DFT results

- As2Se3 [C2/m], interstitial Ni atom (Ni_i), at the chemical-potential limit giving the lowest formation energy, Δμ(Ni) = -0.79 eV (elemental reference): r2SCAN+rVV10 with HSE06 band edges (remark: a lower state may be missing; not checked against measurements) formation energy with Fermi level at valence band top (charge +4) 0.84 eV, formation energy with Fermi level at valence band top (charge +2) 0.46 eV, formation energy with Fermi level at valence band top (charge +1) 0.75 eV, formation energy with Fermi level at valence band top (charge 0) 1.14 eV, formation energy with Fermi level in mid gap 1.14 eV
- 2H-MoS2 [P6_3/mmc], Sc at the Mo position (Sc_Mo), dopant-favourable growth limit, (Δμ_Sc, Δμ_Mo) = (-5.54, -2.97) eV with respect to the elements: r2SCAN+rVV10 with HSE06 band edges (remark: the defect may not keep this charge in a larger cell; not checked against measurements) formation energy with Fermi level at valence band top (charge +1) 3.15 eV
- C [Fd-3m], P on a lattice site (P_C), dopant-favourable growth limit, (Δμ_P, Δμ_C) = (0, 0.12) eV with respect to the elements: r2SCAN with HSE06 band edges (remark: not checked against measurements) formation energy with Fermi level at valence band top (charge +1) 2.42 eV, formation energy with Fermi level in mid gap 5.07 eV
- cuprite Cu2O, interstitial Co atom (Co_i), at the chemical-potential limit giving the lowest formation energy, Δμ(Co) = -1.34 eV (elemental reference): r2SCAN with HSE06 band edges (remark: a lower state may be missing; the defect may not keep this charge in a larger cell; not checked against measurements) formation energy with Fermi level at valence band top (charge +2) 3.05 eV
- anatase (TiO2), C at the O position (C_O), dopant-favourable growth limit, (Δμ_C, Δμ_O) = (0, -3.96) eV with respect to the elements: r2SCAN with HSE06 band edges (remark: an unsure finite-size correction; not checked against measurements) formation energy with Fermi level at valence band top (charge +6) -14.86 eV, formation energy with Fermi level in mid gap -3.97 eV
- Si2CN4 [Aea2], B at the N position (B_N), Wyckoff site 8b, CN = 1 (C), d_avg = 1.21 Å, elemental reservoirs: hybrid DFT (HSE06) (remark: not checked against measurements) formation energy with Fermi level at valence band top (charge -2) 12.31 eV
- c-BN, La at the B position (La_B), dopant-favourable growth limit, (Δμ_La, Δμ_B) = (-2.55, -1.6) eV with respect to the elements: r2SCAN with HSE06 band edges (remark: not converged with the cell's size; not checked against measurements) formation energy with Fermi level at valence band top (charge +1) 13.85 eV, formation energy with Fermi level at valence band top (charge 0) 15.09 eV, formation energy with Fermi level in mid gap 15.09 eV
- hexagonal La2O3 [P-3m1], Ti at the La position (Ti_La), chemical potentials referenced to the elemental phases: hybrid DFT (HSE06) (remark: an unsure finite-size correction; a hybrid suits this metal reservoir poorly; not checked against measurements) formation energy with Fermi level at valence band top (charge -5) 27.13 eV